Computed values

diamond cubic Si in Fd-3m, In on Si's site next to Zn on Si's site, charge 0, spin 1/2, about Cs symmetry, nucleus: Si with 4 Si at 2.35 to 2.36 Å, 3.78 Å from the atom with the most spin, mean of 2 alike; DFT-HSE06 (remark: the cell is far too small for this state); spin density integrated over the atom's Voronoi cell 0.013 electrons; local p-channel spin population (PAW-sphere projection) 0.006 electrons
monoclinic hafnium oxide, interstitial tungsten, charge -1, spin 1/2, about C1 symmetry, nucleus: Hf with 7 O at 2.04 to 2.23 Å, 5.24 Å from the atom with the most spin; PBEsol on HSE06 geometries; spin density integrated over the atom's Voronoi cell 0.012 electrons
beta-silicon nitride, zinc atom occupying a silicon lattice site, charge 0, spin 1, about Cs symmetry, nucleus: Si with 4 N at 1.66 to 1.76 Å, 3.52 Å from the atom with the most spin, mean of 2 alike; r2SCAN on HSE06 geometries; spin density integrated over the atom's Voronoi cell 0.001 electrons
alpha-quartz SiO2 in P3221, S on O's site, charge +1, spin 1/2, about C1 symmetry, nucleus: Si with 3 O at 1.58 to 1.59 Å and 1 S at 2.17 Å, 2.17 Å from the atom with the most spin, mean of 2 alike; r2SCAN on HSE06 geometries; spin density integrated over the atom's Voronoi cell -0.006 electrons
4H-SiC in P63mc, interstitial N, 4H polytype, charge +2, spin 1/2, about Cs symmetry, nucleus: Si with 4 C at 1.84 to 1.90 Å, 2.65 Å from the atom with the most spin; PBEsol on HSE06 geometries; spin density integrated over the atom's Voronoi cell 0.056 electrons